Calculated properties

Within SevenNet-0 (machine-learned potential), MnIrCoAl in F-43m (remark: without LO-TO splitting) is found to have a highest phonon wavenumber at q = 0 (without LO–TO splitting) of 261 cm-1.
Within EAM (force field), Pt6Ni2Al in C2/m (remark: without LO-TO splitting) is found to have a highest phonon wavenumber at q = 0 (without LO–TO splitting) of 304 cm-1.
Within PBEsol, CsHgBrI2 in P2_1/m (remark: without LO-TO splitting) is found to have a highest phonon wavenumber at q = 0 (without LO–TO splitting) of 159 cm-1.
Li2BaSrSb2 in P-3m1 was studied in PET-MAD-S 1.6+D3(BJ) (machine-learned potential) (remark: without LO-TO splitting), where its highest phonon wavenumber at q = 0 (without LO–TO splitting) equals 349 cm-1.
Pt7Cu4 in P-1 was studied in PET-OMAD-S (machine-learned potential) (remark: without LO-TO splitting), where its highest phonon wavenumber at q = 0 (without LO–TO splitting) equals 208 cm-1.
Within PBEsol, BeZnS2 in Cm (remark: without LO-TO splitting) is found to have a highest phonon wavenumber at q = 0 (without LO–TO splitting) of 567 cm-1.
Y2Sc5N7 in C2/m was studied in PBEsol (remark: without LO-TO splitting), where its highest phonon wavenumber at q = 0 (without LO–TO splitting) equals 606 cm-1.
Ba2MgF6 in P-3m1 was studied in SevenNet-0 (machine-learned potential) (remark: without LO-TO splitting), where its highest phonon wavenumber at q = 0 (without LO–TO splitting) equals 416 cm-1.